Computed values

hexagonal TaSi2, substitutional rhenium impurity at the tantalum site (Re_Ta), 1 in every 18 substituted
functional: SG4
density of states within about 0.4 eV of the Fermi level: 0.293 states/eV per atom